Calculated properties

Crystal; Symmetry; expt.; Theory; Shear modulus [GPa]; Young's modulus [GPa]
Mn7Ge; Imm2; -; r2SCAN; 57; 131
Be2AlO2N; P-3m1, no. 164; -; r2SCAN; 181; 431
Y10B14O3; P-3m1, no. 164; -; r2SCAN; 140; 326
Li2AgF6; P21/c; -; r2SCAN; 14; 38
Cu2MgSiTeSe3; Cm, no. 8; -; r2SCAN; 25; 66
Bi2O3; P32, no. 145; Bi2O3 (β (tetragonal)): Young's modulus = 90 GPa (490 nm film on fused quartz, (021) oriented, nanoindentation); r2SCAN; 12; 31
CuMnTeS; P3m1, no. 156; -; r2SCAN; 11; 30
FeCo5Ga6; Immm, no. 71; -; r2SCAN; 89; 226
Mg3Hf5B8; P-3m1, no. 164; -; r2SCAN; 100.2; 242
Ti4MnInGaAl; Pmmm, no. 47; -; r2SCAN; 42.3; 112
CaAl2O4; P21/c, no. 14; -; r2SCAN; 49; 124
LiScP8; P-1, no. 2; -; r2SCAN; 35; 88